Compound & Symmetry & Method & Resistivity times mean free path along worst axis [×10⁻¹⁶ Ω m²] \\
\hline
AlZn$_4$Mg$_3$Sr$_2$ & P$\bar{4}$m2 & r2SCAN & 27.6 \\
Mg3InGa7 & Cmcm & r2SCAN & 30.1 \\